Calculated properties

* gaseous SeF4, name: selenium tetrafluoride: G0W0@ωB97X-D3(BJ)//ωB97X-D3(BJ) ionization energy of occupied level 1, counted from the highest, degenerate levels grouped 13.2 eV, ionization energy of occupied level 2, counted from the highest, degenerate levels grouped 15.0 eV, ionization energy of occupied level 3, counted from the highest, degenerate levels grouped 15.4 eV, ionization energy of occupied level 4, counted from the highest, degenerate levels grouped 16.8 eV, ionization energy of occupied level 5, counted from the highest, degenerate levels grouped 17.6 eV, ionization energy of occupied level 6, counted from the highest, degenerate levels grouped 19.0 eV
* gaseous SnMe3(SMe), name: (methanethiolato)trimethyltin: binary-encounter-Bethe (BEB) theory on G0W0 levels//ωB97X-D3(BJ) (remark: this method missed its lab check) peak electron-impact TICS 21.6 Å²
* isolated Na_ad on H:Si(100)-(2×1) (one Si–H bond per dimer atom): r2SCAN+rVV10 (remark: may depend on the cell and k-mesh) d_min(adatom–H) at the lowest-energy adsorption site 2.70 Å, perpendicular height over the clean surface's highest atom, in the most favorable site -0.47 Å, Hirshfeld spin moment (absolute value) of the adsorbed atom at its global-minimum adsorption site 0.00 μB
* Ta(CH3)3(NH3)Cl2* → Ta(CH3)3Cl2* + NH3* on the N-terminated ε-TaN(10-11) surface: RPBE//rev-vdW-DF2 E_TS − E_IS, with the adsorbed reactant as initial state 0.33 eV
* cubic Sc2O3 (Ia-3), F on O's site next to N on O's site, charge 0, atom: N with 4 Sc at 2.03 to 2.10 Å, part of the defect: PBEsol ΔSCF on r2SCAN geometries (remark: such values missed their lab check) N 1s core-level binding energy shift relative to substitutional N on the O site in charge state -1 0.33 eV
* clean (100) surface of TiN, one impact of a neutral 25 eV Xe atom, incident along the normal, aimed at a point 0.1 Å from the highest Ti atom, on a line that passes 0.10 Å from Ti 0.2 Å below the top and 0.10 Å from N 2.2 Å below the top, slab at 0 K, depths below the host's highest atom, negative above it: r2SCAN molecular dynamics (remark: one trajectory, not a mean) E_kin of the slab at 61.8 fs 9.23 eV, E_kin of the slab at 102.6 fs 5.87 eV, E_kin of the slab at 157.2 fs 8.55 eV, E_kin of the slab at 177 fs 8.15 eV, E_kin of the slab at 196.6 fs 6.25 eV, E_kin of the slab at 234.9 fs 5.26 eV
* bare RuO2(110), ordered monolayer of the sulfonic acid C6H6O3S (R-SO3H → RSO3* + H*, R = phenyl, H* on a surface anion): rev-vdW-DF2 (remark: this kind of calculation missed its lab check; r2SCAN+rVV10's magnetism here may be an artefact; at one density or more, not every molecule is bonded to the surface; at one density or more, without spin, though the layer may be magnetic) energetically most favorable coverage on a per-molecule basis (out of 2.55, 3.4 and 5.1) 2.55 molecules/nm²
* amorphous Ga2O3, Ga atom (bonded to 4 O; 3.47 Å from the defect) at interstitial H (charge -1; as H on metal; nearest metals Ga at 1.6 Å, Ga at 1.9 Å, Ga at 2.9 Å, Ga at 3.0 Å and Ga at 3.4 Å): HSE06 on r2SCAN geometries (remark: such values missed their lab check; a learned potential made the glass; usually not the lowest form at this charge; includes a lasting rearrangement of the glass) C_Q (e²qQ/h) of ⁷¹Ga 20.8 MHz
* bulk zinc blende (F-43m) GaN: LDA on r2SCAN+rVV10 geometries (remark: not checked against measurements) energy relative to bulk wurtzite (P63mc) 11.4 meV per cation
* beta-N4Si3, Bi substituting for Si (Bi_{Si}), charge 0, spin 1/2, about Cs symmetry, nucleus: Si with 4 N at 1.69 to 1.76 Å, 3.97 Å from the atom with the most spin: r2SCAN on HSE06 geometries (remark: this charge is never the stable one) Voronoi spin population of the atom 0.005 electrons
* 4H-CSi, O–vacancy complex (O_{i}–V_{Si}), on the hexagonal site of Si, net spin 0 μB at charge 0 and 1 μB at charge -1: r2SCAN (remark: the same atoms are lower as another defect; the spin is unsure; may be a broken-symmetry spin state; such barriers missed their lab check, and real ones can be far lower) E_b (Marcus), hole capture, q = -1 1.12 eV
* GaInO4Zn (P2/m), Os substituting for Ga (Os_{Ga}), Ga and Zn ordered in rows, charge 0, spin 3/2, about Cs symmetry, nucleus: Zn with 4 O at 1.96 to 2.01 Å, 3.54 Å from the atom with the most spin, mean of 2 alike: r2SCAN on HSE06 geometries (remark: the sign means little, as η is near 1) ⁶⁷Zn electric quadrupole coupling e²qQ/h 6.12 MHz
* hexagonal La2O3, Sc substituting for La (Sc_{La}), net spin 1 μB at charge +1 and 0 μB at charge 0: HISS (remark: such values missed their lab check) emission bandwidth at 0 K for electron capture by a center of charge +1 0.48 eV
* a-GaZnO (Ga:Zn = 5:1), Zn atom (neighbours O at 1.91, 1.95, 1.99 and 2.03 Å; nearest metal Ga at 2.83 Å; 2.49 Å from the defect) at an O vacancy (charge +2; the missing O was bonded to 2 Ga and 1 Zn; nearest metals Ga at 2.0 Å, Ga at 2.1 Å, Zn at 2.5 Å, Ga at 3.6 Å and Zn at 3.7 Å): r2SCAN (remark: such values missed their lab check; a learned potential made the glass) ⁶⁷Zn C_Q 17.4 MHz, quadrupolar asymmetry parameter η_Q 0.45
* amorphous mixed oxide of indium, gallium and zinc in the atomic proportions 3:2:1, O atom (bonded to 3 In and 1 Zn at 2.11 to 2.15 Å), defect-free, quenched sample 4: r2SCAN (remark: such values missed their lab check; a learned potential made the glass) NQCC C_Q for ¹⁷O 2.84 MHz, quadrupolar asymmetry parameter η_Q 0.82
* monoclinic HfO2, Zr–S complex (Zr_{Hf}–S_{O}), charge +1, spin 1/2, on the O site with 3 Hf at a mean 2.08 Å, about C1 symmetry, nucleus: O with 3 Hf at 2.08 to 2.14 Å, 2.58 Å from the atom with the most spin: HSE06 (remark: this charge is never the stable one) p-orbital spin population in the atom's PAW sphere 0.021 electrons